Calculated properties

HSE06 on r²SCAN+rVV10 geometries predicts that a Janus monolayer of SnS-type Sn₂SSe with the SnS half above and the SnSe half below (geometry optimization started from a polar phase) (remark: not checked against measurements) has an in-plane component of the 2D polarization of 331 pC/m, a vacuum-to-vacuum electrostatic potential step (top minus bottom) of 0.017 V and an effective charge from the dipole moment per metal atom divided by its polar displacement of 4.4 e.